Calculated properties

CsRh2As2 in #139; DFT-r2SCAN; mass density: 6.73 g cm⁻³; decomposition energy ΔEd (compound minus competing phases): -150 meV per atom; DOS at the Fermi level: 0.29 per eV per atom
Ti2WC2N in #194; DFT-r2SCAN; mass density: 8.86 g cm⁻³; decomposition energy ΔEd (compound minus competing phases): 37 meV per atom; energy of cohesion: 7.25 eV per atom; DOS at the Fermi level: 0.50 per eV per atom
chalcopyrite CuFeSe2; DFT-r2SCAN; mass density: 5.46 g cm⁻³; energy of cohesion: 3.76 eV per atom [measured: density 5.45 g/cm³ (eskebornite, X-ray density)]
BeSiAs2 in #115; DFT-r2SCAN; mass density: 4.11 g cm⁻³; decomposition energy ΔEd (compound minus competing phases): 7 meV per atom; energy of cohesion: 3.84 eV per atom